Calculated properties

We ran r2SCAN ΔSCF on a complex of a N-for-O substitution and an O-site vacancy (N$_\text{O}$–V$_\text{O}$) in hexagonal La$_2$O$_3$ (charge +1, on the O site with 4 La at 2.37 to 2.45 Å and the O site with 6 La at 2.73 Å, atom: N with 6 La at 2.51 to 2.98 Å and 2 O at 3.16 Å, part of the defect) (remark: such values missed their lab check) and found that its N 1s core-level binding energy shift relative to substitutional N on the O site in charge state -1 is 0.18 eV, its N 1s initial-state CLS vs. N_O (q = -1) is 0.41 eV and its final-state screening term in ΔE$_B$(N 1s) relative to N_O(q = -1) is -0.23 eV. We ran ωB97X-D3(BJ) on gaseous Si(SiMe3)Cl2⁻ (singlet, anion of: dichloro(trimethylsilyl)silicon) and found that its zero-point energy correction is 3.118 eV. When a surface W atom (bonded to 10 W, and to Si and Cl of the adsorbate; 0.1 Å above the adsorbate-free surface's top heavy atom; one of 2 alike) beside reacted SiHCl3 (split into Cl2HSi (on W) and Cl (on W)) on pristine W(110) (at a coverage of 0.88/nm²) is calculated with PBEsol ΔSCF on r2SCAN+rVV10 geometries (remark: its lab check passed, but had no case like this; other products may be lower), the binding energy E$_b$ of the tungsten 4f7/2 level with respect to the Fermi energy after calibration to one experimental line is 31.21 eV and the W 4f7/2 core-level shift with respect to the substrate line is -0.18 eV. We ran r2SCAN-D4/SMD//B3LYP-D4 with 12 explicit outer waters on the complexation reaction [Hf(OH)$_4$(H$_2$O)$_2$] + NH$_2$OH ⇌ [Hf(NH$_2$O)(OH)$_3$(H$_2$O)$_2$] + H$_2$O in aqueous medium (ligand, in any protonation state: hydroxylamine) (remark: not checked against measurements, and ωB97M-V/SMD's mean absolute error on binding constants is 1.8 log units) and found that its decimal logarithm of the equilibrium constant K at 25 °C is 6.1. We ran CCSD(T)//PBE0-D3(BJ) on the gas-phase reaction Ru(MeCp)2 → Ru(MeCp) + MeCp (remark: not checked against measurements) and found that its 298 K enthalpy of reaction is 604.4 kJ/mol. When the reaction NH2* + H* → NH3(g) (recombinative desorption) at two neighbouring top atoms (Ga-NH2 and Ga-H) on (0001) surface of GaN with hydrogen coverage outside the reaction site and a single aluminum atom in the nearest like top-layer position not bonded to that site (0.75 ML H coverage, 1.05 nm² surface cell) is calculated with transition-state theory on rev-vdW-DF2//r2SCAN+rVV10 (remark: r2SCAN+rVV10 missed its lab check on barriers; the products lie above the transition state; the surface rearranged as it relaxed), the common logarithm of the rate constant in s⁻¹ for going from the path's initial state over the barrier at 700 °C is 6.4, the common logarithm of the rate constant in s⁻¹ for going from the path's initial state over the barrier at 900 °C is 7.7 and the common logarithm of the rate constant in s⁻¹ for going from the path's initial state over the barrier at 1100 °C is 8.6. When a near-interface O vacancy with 2 incorporated F atoms in an amorphous Al$_2$O$_3$/bixbyite In$_2$O$_3$(001) stack (in bixbyite In$_2$O$_3$, 0.0 Å from interface 1) is calculated with HSE06 hybrid DFT (remark: one site in one model; not checked against measurements), the binding energy (positive if bound) relative to 2 separate atoms of interstitial F 7.2 Å into the bixbyite In2O3 (Fermi level at the VBM of bixbyite In2O3) is 0.14 eV, the binding energy (positive if bound) relative to 2 separate atoms of interstitial F 7.2 Å into the bixbyite In2O3 (Fermi level at mid-gap of bixbyite In2O3) is 5.34 eV and the binding energy (positive if bound) relative to 2 separate atoms of interstitial F 7.2 Å into the bixbyite In2O3 (Fermi level at the CBM of bixbyite In2O3) is 5.27 eV. When the gas-phase dissociative electron attachment e⁻ + SnH2Me2 → SnHMe2⁻ + H is calculated with CCSD(T)//ωB97X-D3(BJ) (remark: not checked against measurements), the thermochemical onset at 0 K is 1.60 eV. When an O atom (bonded to 2 Hf at 1.93 to 1.96 Å with an angle of 121°; 5.2 Å from the defect's centre; 0.3 Å into the monoclinic HfO2 from the interface) at interstitial H (charge -1; 1.3 Å into the amorphous SiO2 from the interface) in a stack of amorphous SiO$_2$ with a monoclinic HfO$_2$(001) overlayer is calculated with r2SCAN ΔSCF on HSE06 geometries (remark: atoms' shifts narrowly missed their lab check; one small model of the interface), the O 1s core-level shift relative to the mean binding energy inside the defect-free monoclinic HfO$_2$ is -1.02 eV. When a wurtzite Al$_{0.67}$Sc$_{0.33}$N(0001) film sandwiched between N-terminated VN(111) electrodes under short-circuit conditions (thickness = 8 cation planes, lower-concentration cation in ordered zigzag chains, misfit strain applied to the rock-salt VN electrodes, abrupt interfaces and a single domain assumed) is calculated with PBEsol with a finer k-mesh on r2SCAN+rVV10 geometries (remark: the same calculation in HSE06 missed its lab check; an electrode reconstructed; sensitive to spin), the electron barrier Φ$_e$ at the interface with negative bound polarization charge is 1.92 eV, the n-type SBH (polarization into the interface) is 1.87 eV, the hole SBH at the interface on the tail side of the polarization vector is 0.78 eV and the Φ$_p$ (P pointing toward the interface) is 0.83 eV. We ran HSE06-D3(BJ)//r2SCAN+rVV10 on the reaction N-Hf(NH2)2(NEtMe)* + NH3 → N-Hf(NH2)3* + HNEtMe (co-reactant's ligand exchange; following N-H* + Hf(NEtMe)4 → N-Hf(NEtMe)3* + HNEtMe and then N-Hf(NEtMe)3* + NH3 → N-Hf(NH2)(NEtMe)2* + HNEtMe and then N-Hf(NH2)(NEtMe)2* + NH3 → N-Hf(NH2)2(NEtMe)* + HNEtMe; the grafted Hf is bonded to one NH and one NH2 of the surface) on (0001) surface of β-Si$_3$N$_4$ covered by 6.0 NH$_2$ and 6.0 NH per nm² (1.50 nm² surface cell) (remark: not checked against measurements) and found that its adsorption energy of the reactant before it reacts (negative values mean binding) is -0.60 eV, its ΔE$_{rxn}$ from the separated reactants to the separated products is 0.21 eV, its reaction energy for the lowest-energy site found, between separated reactants and separated products is 0.16 eV, its reaction energy excluding product desorption (separated reactants to adsorbed products) is -0.15 eV and its energy needed to release the adsorbed product into the gas phase is 0.36 eV. We ran harmonic transition-state theory on r2SCAN+rVV10//rev-vdW-DF2 on the Langmuir–Hinshelwood reaction between Mo(NH$_2$)F$_3$* and H* giving Mo(NH$_2$)F$_2$* and HF* on Mo/N-terminated beta-Mo$_2$N(001) (remark: the same calculation in rev-vdW-DF2 missed its lab check on barriers; may include the slab's own magnetism) and found that its log10 of the forward rate constant in s⁻¹ at 200 °C, per site at unit coverages is -12.9, its log10 of the forward rate constant in s⁻¹ at 300 °C, per site at unit coverages is -8.3 and its log10 of the forward rate constant in s⁻¹ at 400 °C, per site at unit coverages is -5.0. We ran r2SCAN+rVV10 on an isolated slab with 2 metal-atom layers built from bulk ferroelectric Pca21 Hf$_{0.5}$Zr$_{0.5}$O$_2$ in the (010) orientation (P along c, Hf and Zr ordered on alternate planes, F substituted for 2 O per 27 Å² on each face, 2 F per O removed) (remark: not checked against measurements; it may have no barrier to the lower form; only metastable; the k-mesh can miss a band edge) and found that its energy from the valence band maximum to the vacuum level (average of both surfaces) is 10.39 eV, its electron affinity χ (two-surface average) is 4.73 eV and its computed energy gap (counting any surface states) is 5.67 eV. When a Ga atom (bonded to 5 O; 3.54 Å from the defect) at interstitial H (charge +1; as a hydroxyl; nearest metals Ga at 2.3 Å, Ga at 2.5 Å, In at 3.2 Å, Ga at 3.4 Å and In at 3.5 Å) in a-InGaZnO$_4$ cooled at a rate of 270 × 10¹² K/s is calculated with r2SCAN meta-GGA (remark: not checked against measurements; a learned potential made the glass; includes a lasting rearrangement of the glass; without the cell's charged background, about 0.2 eV higher per unit of positive charge; with the core hole its sign may differ), the Ga 1s binding energy shift in the initial-state approximation, relative to the Ga mean in the pristine film is -0.08 eV and the defect-induced initial-state shift in the Ga 1s binding energy of the same atom is -0.04 eV. When Zr on Mo's site in 3R-MoS2 (space group R3m) is calculated with r2SCAN+rVV10 with HSE06 band edges (remark: a further charge may be stable), the most positive stable charge is 0.00 e and the lower limit of the stable charge states is -2 e. We ran r2SCAN meta-GGA on antipolar orthorhombic (Pbca) ZrO$_2$ doped with 3.12 cat.% Pb, charge-compensated by oxygen vacancies on 1.56% of the O sites (σ = 0, single SQS configuration, Zr$_{31}$PbO$_{63}$) (remark: not checked against measurements) and found that its energy relative to the polar orthorhombic Pca2_1 phase is -6.9 meV per formula unit.